Calculated properties

At the MACE-MPA-0+D3(BJ) (machine-learned potential) level, TaIrTe4 [Pmn21] (-2% biaxial strain in the (001) plane) shows a strain energy Es of 8.746 meV atom⁻¹ and a half-trace of the in-plane stress tensor (compression negative) of -2.736 GPa. At the PBE level, SnGe₇Si₂ [R3m, No. 160] ((0001) in-plane biaxial strain of +1%) shows a calculated Eg of 0.00 eV. According to rSCAN, Cr₄GaAlC₂ [P6̄m2, No. 187] ((0001) in-plane biaxial strain of +1%) has a calculated Eg of 0.00 eV. According to PBEsol, InGaN₂ [P4̄m2, No. 115] has a Debye temperature ΘD from the average sound velocity of 466.6 K. At the LDA level, SnP₂ [P2₁/m, No. 11] shows a lowest ω_opt(Γ) (< 0 if imaginary) of 35.62 cm⁻¹. At the vdW-DF-cx level, FeTaP₂I₂ [P6̄m2, No. 187] ((0001) in-plane biaxial strain of -0.8%) shows a calculated Eg of 0.00 eV. According to r²SCAN, Ni₃Cu₃Sn₂ [R3m, No. 160] (P = 5 GPa) has a density of electronic states g(E) within roughly 0.2 eV on either side of the Fermi level of 0.419 states/eV per atom. According to PBEsol, MnCo₆Pt [P4/mmm, No. 123] ((100) in-plane biaxial strain of +0.75%) has a net magnetization of 1.24 Bohr magnetons per atom. According to LDA, AlBa₂NbO₆ [P4/mmm, No. 123] has a calculated lowest direct bandgap of 0.730 eV. According to GFN1-xTB (tight binding), SnSi2 [Fm-3m] has a V/N of 21.8 Å³ per atom. At the MACE-MPA-0 (machine-learned potential) level, epsilon-CoSi (biaxially strained by +3.6% in the (001) plane, cell otherwise fixed) shows a strain energy Es of 43.58 meV atom⁻¹ and a half-trace of the in-plane stress tensor (compression negative) of 15.97 GPa. According to PBEsol, γ-Fe (remark: not the ground state) has a net magnetization of 0.39 Bohr magnetons per atom. In the lab, Fe (fcc, Fm-3m) shows a saturation moment per atom of 2.5 μB (film, metastable fcc, epitaxial, high-spin, lattice constant 3.65 A). According to PBE, RuFe₃Si₄ [R3, No. 146] has an isotropic shear modulus μ (Hill approximation) of 125.5 GPa, a modulus of elasticity (Hill average) of 315.7 GPa, a second-order elastic constant C11 of 383.4 GPa, a second-order elastic constant C12 of 130.8 GPa, a second-order elastic constant C13 of 126.2 GPa and a second-order elastic constant C33 of 418.7 GPa. According to PBE, Mg2Zn2Se3Te [P3m1] has a calculated lowest direct bandgap of 0.699 eV. According to PBEsol, WTeMo2O12 [P4] (remark: doubtful) has a conduction-band effective mass of 0.22 m_e. According to PBE, GaScN₂ [Pmc2₁, No. 26] has a V/N of 13.1 Å³ per atom. At the r²SCAN level, Cr4Sn2O9F2 [C2/m] shows a highest spin moment of any atom of 2.580 μB. According to AM05, HfTiNb₂C₂N₂ [P3m1, No. 156] has a V/N of 10.7 Å³ per atom. At the revTPSS level, Mg₂ZnO₃ [P3̄m1, No. 164] ((0001) in-plane biaxial strain of +3%) shows a strain energy Es of 16.22 meV atom⁻¹ and a half-trace of the in-plane stress tensor (compression negative) of 9.820 GPa. According to PET-MAD-S 1.6 (machine-learned potential), SnC7 [R3] has a V/N of 7.9 Å³ per atom. According to PBE, MgZnGeSiO6 [R3] has a length of lattice vector a of 4.912 Å, a lattice parameter c of 13.90 Å, a ρ of 4.914 g/cm³ and an average nearest-neighbour interatomic distance of 1.865 Å. At the PBE+D3(BJ) level, TiMo₃S₈ [P6̄m2, No. 187] ((0001) in-plane biaxial strain of -3%) shows a calculated Eg of 0.00 eV. At the LDA level, HfPtTe₄ [P2/m, No. 10] shows a heat of formation of -0.44 eV atom⁻¹. According to PBEsol, Be3ZnO3Te [Pm] has a heat of formation of -1.71 eV atom⁻¹.